TlCuSn2S4 in Cmcm by r2SCAN meta-GGA → calculated band gap E_g 0.00 eV
InPt2Ba2 in No. 71 by r2SCAN meta-GGA → second-order elastic constant C11 103 GPa, second-order elastic constant C12 54.6 GPa, second-order elastic constant C13 49.2 GPa, second-order elastic constant C22 87.1 GPa, second-order elastic constant C23 35.4 GPa, second-order elastic constant C33 71.9 GPa
SrYAgS3 in Pnma by r2SCAN + SOC → r2SCAN E_g w/ SOC 1.82 eV
Ga4Pd2Y3 in No. 12 by r2SCAN meta-GGA → mean atomic volume 20.4 Å³ per atom
TaAc2KO6 in No. 12 by r2SCAN meta-GGA → closest Ta–O contact distance 1.84 Å, closest Ac–O contact distance 2.46 Å, closest K–O contact distance 2.66 Å
Cu2La2Ba4O9 in No. 118 by r2SCAN meta-GGA → theoretical density 6.44 g/cm^3
sulphur dioxide in No. 41 by r2SCAN+rVV10 → bulk modulus K 12 GPa
C10H22Cl4Cu2N2 in No. 14 by r2SCAN + SOC → SOC-induced valence-band spin splitting 0.00 meV, VB spin-splitting coefficient α 0.00 eV Å, conduction-band spin splitting 0.00 meV, CB spin-splitting coefficient α 0.00 eV Å
Ag2Sr4O in No. 139 by r2SCAN meta-GGA → G 17.2 GPa, Young's modulus E 44.4 GPa, negative ratio of transverse to axial strain 0.29, theoretical density 4.63 g/cm^3, modulus of hydrostatic compression 34.7 GPa, universal anisotropy index (5G_V/G_R + K_V/K_R − 6) 0.31
Al6AuGd2Si4 in No. 166 by r2SCAN meta-GGA → CIE 1976 lightness 75, CIE 1976 a* coordinate 1, colour coordinate b* 0.00, chroma in the CIE L*a*b* colour space 1
Nb2CuSe6 in No. 12 by r2SCAN+rVV10 → mean atomic volume 22.1 Å³ per atom
Y6O5F8 in No. 21 by r2SCAN meta-GGA → electron effective mass along the b axis 1.1 m0, electron effective mass along c 1.4 m0, conduction-band effective mass along a 1.4 m0
VPS4 in No. 2 by r2SCAN+rVV10 → hole effective mass at 19° from [01−1] 5.2 m0, valence-band hole effective mass at an angle of 2° to a 6.3 m0, hole effective mass at 16° from [011] 8.6 m0
VCuRb2S4 in No. 70 by r2SCAN+rVV10 shifted to the HSE06 gap → n_∞ 2.26, electronic contribution to the dielectric constant 5.10, n(589 nm) 2.50, zero-frequency electronic birefringence Δn(0) 0.278, birefringence Δn at 589 nm 0.392, E_onset (direct absorption, α = 1/μm) 2.60 eV
HfTeS in No. 156 by r2SCAN+rVV10 → plasma energy 0.31 eV, v_F,rms 2.17 ×10⁵ m/s, smallest principal plasma frequency 0.11 eV, maximum plasma frequency 0.37 eV, ρ_0λ along the best axis 921 ×10⁻¹⁶ Ω m²
Pd7HfSb2 in No. 139 by r2SCAN meta-GGA → D(E_F) 0.31 per eV per atom